{"compound": "wurtzite zinc oxide", "system": "nitrogen on the oxygen site (NO), charge 0, spin 1/2, about Cs symmetry, nucleus: Zn with 3 O at 1.95 to 1.99 Å and 1 N at 1.98 Å, 1.98 Å from the atom with the most spin, mean of 2 alike", "method": "PBEsol on HSE06 geometries", "remark": "its structure isn't quite that of the measured centre; the isotropic part lacks core polarization", "⁶⁷Zn isotropic hyperfine interaction A_iso [MHz]": -3.62, "b(⁶⁷Zn) (hyperfine convention A∥ = a + 2b) [MHz]": 5.48}
{"compound": "InGaZnO₄ (IGZO)", "space_group": "P2/m, no. 10", "system": "nitrogen on the oxygen site (NO), Ga and Zn ordered in rows, charge 0, spin 1/2, on the O site with 2 Ga and 2 Zn at a mean 2.03 Å, about Cs symmetry, nucleus: Zn with 1 N at 1.98 Å and 3 O at 1.98 to 2.00 Å, 1.98 Å from the atom with the most spin", "method": "r2SCAN on HSE06 geometries", "remark": "the isotropic part lacks core polarization", "⁶⁷Zn isotropic hyperfine interaction A_iso [MHz]": -25.4, "b(⁶⁷Zn) (hyperfine convention A∥ = a + 2b) [MHz]": -1.77}